Computed values

[r2SCAN+U] Zn₃CoFe₈O₁₆ in P-4m2, #115: net moment = 0.00 μB/atom
[r2SCAN+rVV10] Na₂PuSnSe₄ in P2/m, #10: net moment = 0.00 μB/atom